Calculated properties

Compound  Space group  Case  Theory  Remark  Surface energy per unit area [J/m2]  experiment
GST-225 (Ge2Sb2Te5)  No. 8  (010) surface, 9.0 Å film  vdW-DF-cx  doubtful: it includes the strain energy of another functional's geometry  0.4  -
HgSiN2  No. 156  (11-20) surface, 7.8 Å film  DFT-PBE  doubtful: the cells may differ in a second way, such as a distortion that only some of them made, so their differences needn't come from the stated change  -0.7  -
ordered Zr0.5Ti0.5O2  No. 12  (100) surface, 18.2 Å film  rigid-ion Morse (force field)  -  1.3  -
Al2B2N3P  Cm  (010) surface, 5.4 Å film  DFT-r2SCAN  doubtful: it includes the strain energy of another functional's geometry  1.0  -
anatase (titania)  -  (110) surface, 6.7 Å film  DFT-PBE  doubtful: it includes the strain energy of another functional's geometry  1.2  TiO2 (anatase, I41/amd): mean surface energy 0.7 J/m²
Cu2Co  No. 139  (001) surface, 11.2 Å film  DFT-PBE  -  1.5  -
Rb2NiF6  Fm-3m  (110) surface, 8.9 Å film  PET-OMAD-S (machine-learned potential)  -  0.2  -
half-Heusler LuPtBi  F-43m  (110) surface, 7.1 Å film  MACE-MPA-0 (machine-learned potential)  -  0.9  -
ordered Hf0.25Zr0.75  No. 187  (11-20) surface, 9.5 Å film  DFT-r2SCAN  doubtful: it includes the strain energy of another functional's geometry  1.8  -
MoSi2-type CuHf2  -  (100) surface, 7.8 Å film  DFT-PBE  doubtful: it includes the strain energy of another functional's geometry  2.1  -
Co2Al  P-3m1  (11-20) surface, 4.0 Å film  DFT-PBEsol  -  2.3  -
chalcopyrite zinc tin arsenide  No. 122  (110) surface, 10.3 Å film  WC  doubtful: it includes the strain energy of another functional's geometry  0.6  -
In2GaPAs2  Imm2  (100) surface, 4.2 Å film  DFT-PBE  -  0.4  -
L12 ZnPt3  Pm-3m  (111) surface, 9.1 Å film  PET-OMat-S (machine-learned potential)  -  1.3  -
Al3Ag  Pm-3m  (111) surface, 9.3 Å film  PET-OMAD-S (machine-learned potential)  -  0.8  -
ZnLi2Ge  No. 216  (110) surface, 8.6 Å film  DFT-PBE  doubtful: it includes the strain energy of another functional's geometry  0.6  -
titanium aluminide (TiAl)  No. 187  (11-20) surface, 5.7 Å film  MACE-MPA-0 (machine-learned potential)  -  1.5  -
RuWO4  No. 113  (100) surface, 7.1 Å film  PET-OMat-S (machine-learned potential)  -  1.5  -
HfTa3  Cmmm  (010) surface, 11.8 Å film  WC  doubtful: it includes the strain energy of another functional's geometry  2.2  -
indium(III) phosphide (InP)  -  (110) surface, 12.5 Å film  DFT-r2SCAN  doubtful: it includes the strain energy of another functional's geometry  0.7  surface energy 0.86 J/m² ((110) face, fracture surface energy)
cubic aluminum nitride  No. 216  (110) surface, 18.6 Å film  DFT (LDA)  doubtful: it includes the strain energy of another functional's geometry  2.6  -
Al2BN3  No. 36  (100) surface, 8.9 Å film  DFT (LDA)  doubtful: it includes the strain energy of another functional's geometry  2.9  -
ordered In0.2Ga0.4Al0.4As  No. 8  (010) surface, 6.2 Å film  PBE+D3(BJ)  doubtful: it includes the strain energy of another functional's geometry  0.9  -
CuPt-ordered Ga0.5Al0.5As  -  (11-20) surface, 8.1 Å film  DFT-PBE  -  0.6  -
ordered Hf0.5Ti0.5N  No. 123  (110) surface, 4.4 Å film  PET-MAD-S 1.6 (machine-learned potential)  -  1.5  -
WC-type molybdenum phosphide  -  (11-20) surface, 9.6 Å film  DFT-PBEsol  -  2.7  -
IrRu  No. 59  (001) surface, 19.0 Å film  DFT-PBE  -  3.5  -
orthorhombic platinum silicide  -  (010) surface, 5.4 Å film  PET-OMAD-S (machine-learned potential)  -  1.7  -
Ca2MgPtPd  Imm2  (100) surface, 6.5 Å film  DFT-PBE  -  0.9  -
Mn2Au5  C2/m  (100) surface, 9.0 Å film  DFT-PBEsol  -  1.5  -
Cs2AgCuO2  C2/m  (010) surface, 8.9 Å film  MACE-MPA-0 (machine-learned potential)  -  0.2  -
zinc tin nitride (ZnSnN2)  No. 160  (11-20) surface, 5.1 Å film  PET-OMat-S (machine-learned potential)  -  1.3  -